Simulation summary

ClCu3O8Pb3Sr3 (#6) | r2SCAN+rVV10 | total magnetic moment per atom 0.0 μB/atom
AlB2Ir5Mn2 (#127) | r2SCAN meta-GGA | total magnetic moment per atom 0.0 μB/atom
BiLaO2Pu (#107) | r2SCAN meta-GGA | total magnetic moment per atom 0.0 μB/atom
Pd2PtY8 (#12) | r2SCAN meta-GGA | total magnetic moment per atom 0.1 μB/atom